[optB86b-vdW on r2SCAN geometries] tungsten disilicide (WSi2) in I4/mmm, no. 139, Ge hopping between interstitial positions (remark: not checked against measurements; may not be converged with the cell's size): solution energy at the highest saddle (against bulk Ge) = 8.68 eV
[r2SCAN meta-GGA] ruthenium metal (Ru) in P6_3/mmc, no. 194, ordered Nb-for-Ru substitution (1 per 16 Ru sites), neutral Ru15Nb supercell, space group P-6m2, uniaxial tension along [0001], all other stress components relaxed: transverse strain (perpendicular to the load and to [2-1-10], at 11.1% tensile strain) = -2.0 %, transverse strain (perpendicular to the load and to [2-1-10], at 12.5% tensile strain) = -2.3 %, transverse strain (perpendicular to the load and to [2-1-10], at 15% tensile strain) = -2.8 %
[r2SCAN on HSE06 geometries] alpha-quartz SiO2 in P3221, Bi on Si's site, charge 0, spin 1/2, about C1 symmetry, nucleus: Si with 4 O at 1.60 to 1.62 Å, 4.27 Å from the atom with the most spin (remark: the isotropic part lacks core polarization): isotropic ²⁹Si hyperfine coupling a = -12.2 MHz, axial ²⁹Si hyperfine coupling b (A∥ = a + 2b) = -1.34 MHz
[PBEsol on r2SCAN geometries] AuAl2 in Fm-3m, Sn migration by the vacancy mechanism, on Al's site, paired with a vacancy of Al, rich limits set by the pure elements or spontaneous vacancies, ignoring other compounds (remark: the same calculation in r2SCAN missed its lab check; diffusion in real samples may be far faster): activation energy of diffusion with equilibrium vacancies (Au-rich) = 1.87 eV, activation energy of diffusion with equilibrium vacancies (Al-rich) = 2.55 eV
[optB88-vdW//rev-vdW-DF2] elementary step Al(CH3)3* + NiCl2* → Al(CH3)3Cl* + NiCl* on Al-terminated NiAl(100) (remark: this method puts whole depositions too far uphill; a bond is so stretched that an adsorbate may be little more than its pieces): reaction energy (each species adsorbed separately) = 0.03 eV
[DFT (PBEsol)] wurtzite beryllia, Ga_Be, q = -1: distance from Ga to O (the 3 nearest O) = 1.99 Å, stretching force constant between Ga and O (the 3 nearest O) = 7.6 eV/Å², distance from Ga to O (the 4th nearest O) = 2.31 Å, stretching force constant between Ga and O (the 4th nearest O) = 2.8 eV/Å²
[r2SCAN meta-GGA] lithium tantalate (LiTaO3) in R3c, no. 161, (01-12) cleavage with H occupying interstitial sites on the fracture plane, LiNbO3-type, H areal density 7.12 nm⁻² = 2 per primitive cell of the cleavage plane, neutral cell, 1.03 Å interlayer cut, one side Li-terminated and the other O-terminated (remark: not checked against measurements): peak traction (in rigid separation) = 17.2 GPa, relative change in the peak traction (from the pure crystal's) = -29.2 %
[ωB97M-V/SMD//B3LYP-D4] oxidation of the Ge–H bond in the Ge cluster model GeH(GeH3)(OH)-H by H2O2 in aqueous solution, extra explicit H2O: 3, etchant: 1 mol/L, reaction type: multistep oxidation (remark: this method missed its lab check; the change with temperature is unreliable; ωB97M-V's barriers for Ge and SiGe are far above those from measured etch rates): Gibbs energy barrier at 80 °C (largest rise from the reactants or any minimum reached first) = 164.4 kJ/mol, log10 of the Eyring rate per bond in s⁻¹ (80 °C, 1 mol/L of etchant) = -11.4